Simulation summary

[CHGNet 0.3.0 (machine-learned potential)] Co2LaO6Y (space group R32) (remark: doubtful: the cell and its end members may not have kept one structure): ΔH_mix relative to LaCoO3 (R-3c) and YCoO3 (R-3c) = 7.534 meV/atom